DFT results

Q: What does r2SCAN meta-GGA give for AgAl (No. 6)?
A: The resistivity ρ at 300 K is 12 μΩ·cm.

Task: estimate the r2SCAN meta-GGA result for Ca2AuPd (No. 123).
Answer: resistivity ρ at 300 K 11 μΩ·cm

Q: What does r2SCAN meta-GGA give for Ca2AuAl7 (No. 115)?
A: The resistivity ρ at 300 K is 14 μΩ·cm.

Q: What does GGA-PBEsol give for AgCuAl4 (No. 156)?
A: The resistivity ρ at 300 K is 5 μΩ·cm.